Computed values

As1 Cu2 Na1 Se4 (I-42m) | r2SCAN | splitting of the top two valence bands 0.08 eV
Ag1 O8 Ta3 (Ibam) | r2SCAN | m*_DOS (electrons) 1.6 mₑ | electron effective density of states (Nc) at room temperature 5e+19 cm⁻³ | ΔE to next CB 0.76 eV | valence-band hole effective mass 3.8 mₑ | m_dh* 4.8 mₑ | effective density of states in the valence band at room temperature 2.7e+20 cm⁻³
Ag1 Co2 La6 (Immm) | r2SCAN | mean La Bader volume 29.0 Å3 | mean Co Bader volume 22.6 Å3 | mean Ag Bader volume 36.6 Å3
C2 Ho1 W1 (Pnma) | r2SCAN | bulk elastic modulus 222 GPa
NaTlSiF6 (P312) | r2SCAN | splitting of the top two valence bands 1.15 eV
Ge3 N3 Sc4 Ti2 (C2/c) | r2SCAN | Sc 3d orbital occupancy per atom 1.7 | barycentre of the filled part of the Sc 3d band referenced to the Fermi energy -2.89 eV | Ti 3d orbital occupancy per atom 2.7 | barycentre of the filled part of the Ti 3d band referenced to the Fermi energy -2.68 eV | Ge 4s orbital occupancy per atom 1.5 | barycentre of the filled part of the Ge 4s band referenced to the Fermi energy -8.81 eV
CaPd2Si (Pnma) | r2SCAN | electric field gradient V_zz at Ca 1.99 ×10²¹ V/m² | EFG asymmetry (Ca) 0.72 | magnitude of the Ca quadrupole coupling constant 1.96 MHz | highest Ca NQR frequency 0.397 MHz | electric field gradient V_zz at Pd 7.05 ×10²¹ V/m² | EFG asymmetry (Pd) 0.77
Sn4 Sr3 Zn4 (Immm) | r2SCAN | theoretical fundamental gap including spin–orbit effects 0.00 eV
Gd1 Ir1 Si1 (Pnma) | r2SCAN | site-projected magnetic moment of Gd 7.08 Bohr magnetons | site-projected magnetic moment of Ir -0.04 Bohr magnetons
Ga2 Mg1 S4 (I-4) | r2SCAN | m*_DOS (electrons) 0.30 mₑ | electron effective density of states (Nc) at room temperature 4.1e+18 cm⁻³ | ΔE to next CB 0.43 eV | valence-band hole effective mass 1.6 mₑ | m_dh* 3.0 mₑ | effective density of states in the valence band at room temperature 1.3e+20 cm⁻³
Cs1 Ge1 I4 Tl1 (I4mm) | r2SCAN+rVV10 | electric field gradient V_zz at Ge 0.42 ×10²¹ V/m² | EFG asymmetry (Ge) 0.00 | magnitude of the Ge quadrupole coupling constant 1.97 MHz | highest Ge NQR frequency 0.329 MHz
Rb2TaNiS4 (Fddd) | r2SCAN+rVV10 | spontaneous magnetization 0.054 T
Li4Be3(PO4)3I (P-43n) | r2SCAN | E_hull 0.0 meV atom⁻¹ | atomisation energy per atom 5.37 eV/atom | crystal density 2.86 g/cm³ | ΔH_f (incl. SOC) -2.619 eV/atom
Ti6IrSn (Amm2) | r2SCAN | mean Ti Bader volume 13.2 Å3 | mean Ir Bader volume 29.7 Å3 | mean Sn Bader volume 27.5 Å3
Ta1 W1 (Cm) | r2SCAN | bulk elastic modulus 254 GPa
Bi1 Cu1 Pd4 (C2/m) | r2SCAN | average interband contribution to Im(ε) in the 800–2500 nm range 40
Ba1 Bi2 Cd1 Rb2 (Pmc2_1) | r2SCAN+rVV10 | average partial charge on rubidium by Bader partitioning 0.69 e | average partial charge on barium by Bader partitioning 1.26 e | average partial charge on cadmium by Bader partitioning 0.07 e | average partial charge on bismuth by Bader partitioning -1.35 e
Ti6Ir5Pd (C2/m) | r2SCAN | density of states at the Fermi energy 0.59 per eV per atom
Bi2 Cu1 O12 Se4 (P2_1/c) | r2SCAN+U | E_hull 0.0 meV atom⁻¹ | crystal density 5.56 g/cm³ | ΔH_f (incl. SOC) -1.020 eV/atom
Pb1 Rb2 Te2 (P2_1/c) | r2SCAN+rVV10 | formation energy per atom -0.91 eV/atom
Cu1 In1 La2 Se4 (Cmcm) | r2SCAN+rVV10 | b-axis hole mass m_h,b 0.73 mₑ | hole effective mass along the a axis 0.88 mₑ | c-axis hole mass m_h,c 2.4 mₑ
B2 Ir1 N2 Ni1 Y2 (P-4m2) | r2SCAN (remark: metallic, and in good metals electrons carry most of the heat) | κ_e (Wiedemann–Franz, 300 K) 25 W/(m·K) | ratio of bulk modulus to shear modulus 1.86 | longitudinal acoustic velocity 6.60 km s⁻¹ | speed of sound (transverse waves) 3.69 km s⁻¹ | mean sound velocity v_m 4.11 km s⁻¹ | Debye temperature 534 K | amorphous limit of the lattice thermal conductivity 1.5 W/(m·K)
Ca3 Ge1 Pt3 (C2/m) | r2SCAN | electric field gradient V_zz at Ge 5.85 ×10²¹ V/m² | EFG asymmetry (Ge) 0.45 | magnitude of the Ge quadrupole coupling constant 27.7 MHz | highest Ge NQR frequency 4.54 MHz
C13H14N3O4P (C2) | r2SCAN+rVV10 | mean C Bader volume 10.1 Å3 | mean H Bader volume 4.6 Å3 | mean P Bader volume 2.8 Å3 | mean O Bader volume 18.1 Å3 | mean N Bader volume 14.6 Å3
Cl2 I1 Ti1 (Amm2) | r2SCAN+U+rVV10 | Ti-site μ_spin magnitude (incl. SOC) 0.76 Bohr magnetons
Ag1 Cu1 Pd2 Sc4 (R-3m) | r2SCAN | wavelength of the reflectance dip 480 nm | reflectance at the dip 21 %
La1 Pd1 Pt1 (Imma) | r2SCAN | bare plasma frequency ω_pl 3.32 eV | root-mean-square Fermi velocity 4.62 ×10⁵ m/s | λ × ρ_0 21.6 ×10⁻¹⁶ Ω m² | minimum unscreened plasma frequency 3.25 eV | largest principal plasma frequency 3.35 eV | ρλ along the most favorable axis 21.4 ×10⁻¹⁶ Ω m²
Cl6 Pb1 Ru1 (C2/m) | r2SCAN+rVV10 | electron effective mass at 19° from the c axis 6.0 mₑ | electron effective mass along [010] 33 mₑ
Br6 Mn1 Na1 Tl2 (P-1) | HSE06 | magnitude of the largest Mn magnetic moment within atomic spheres 3.95 Bohr magnetons
Ba2Sr3Al5Sn (P-6m2) | r2SCAN | Sn 5p orbital occupancy per atom 4.2 | barycentre of the filled part of the Sn 5p band referenced to the Fermi energy -1.12 eV
C9H14Br2N4 (P2_1/m) | r2SCAN+rVV10 | elastic shear modulus 6.2 GPa | E-modulus 16.0 GPa | Poisson's ratio σ 0.30 | crystal density 1.89 g/cm³ | B 12.8 GPa | universal elastic anisotropy (A_U) 1.2
Ag1 Au1 Hf1 (I4mm) | r2SCAN | minimum Ag–Au interatomic distance 2.88 Å | minimum Hf–Ag interatomic distance 2.89 Å